At the MACE-MPA-0 (machine-learned potential) level, In4P2AsSb (#8) shows a heat of formation of -0.18 eV atom⁻¹.
According to PBE+D3(BJ), WMoS2Se2 (P-6m2) has a heat of formation of -0.77 eV atom⁻¹.
According to PBEsol, HfZr3N4 (#166) has a heat of formation of -1.98 eV atom⁻¹.
According to rev-vdW-DF2, MoPtSe2Te2 (#156) has a heat of formation of -0.22 eV atom⁻¹.
At the SevenNet-l3i5 (machine-learned potential) level, MnPS3 (C2/m) (remark: not the ground state; doubtful: it includes the strain energy of another functional's geometry) shows a heat of formation of -0.41 eV atom⁻¹.
At the rSCAN level, Zr2VRu3Si3 (#38) (remark: doubtful: it includes the strain energy of another functional's geometry) shows a heat of formation of -0.83 eV atom⁻¹.
According to PBE, AgCu2Ga (F-43m) has a heat of formation of 0.01 eV atom⁻¹.
According to rev-vdW-DF2, Si5Ge3Sn2 (#160) (remark: doubtful: it includes the strain energy of another functional's geometry) has a heat of formation of 0.12 eV atom⁻¹.
At the SCAN level, YHf2TaO8 (#82) (remark: doubtful: it includes the strain energy of another functional's geometry) shows a heat of formation of -3.70 eV atom⁻¹.
According to PBE+D3(BJ), Ti2ZrS3Se3 (#156) has a heat of formation of -1.32 eV atom⁻¹.
According to r2SCAN, PbFe2HfO6 (#155) (remark: not the ground state; doubtful: it includes the strain energy of another functional's geometry) has a heat of formation of -1.99 eV atom⁻¹.
According to PET-OMAD-S (machine-learned potential), Zr3TeSe3S2 (#146) has a heat of formation of -1.35 eV atom⁻¹.
At the PBEsol level, Ge2C3 (#160) shows a heat of formation of 0.79 eV atom⁻¹.
According to PET-OMat-S (machine-learned potential), GaBP2 (#156) has a heat of formation of -0.14 eV atom⁻¹.
According to LDA, In2AlGaSSe3 (#156) (remark: doubtful: it includes the strain energy of another functional's geometry) has a heat of formation of -0.58 eV atom⁻¹.
According to PBE+D3(BJ), MoTaS4 (#187) has a heat of formation of -1.09 eV atom⁻¹.